bct In
functional: DFT (PBEsol)
ρλ perpendicular to the c-axis: 6.687 10⁻¹⁶ Ω m²
out-of-plane (c-axis) ρλ product: 7.515 10⁻¹⁶ Ω m²

Heusler LiPd2Ge in Fm-3m, -2% uniaxial strain along [001]
functional: DFT (PBEsol)
ρλ perpendicular to the c-axis: 7.655 10⁻¹⁶ Ω m²
out-of-plane (c-axis) ρλ product: 8.398 10⁻¹⁶ Ω m²
ΔE vs. the undeformed cell: -0.560 meV atom⁻¹
tension-positive uniaxial stress: 0.174 GPa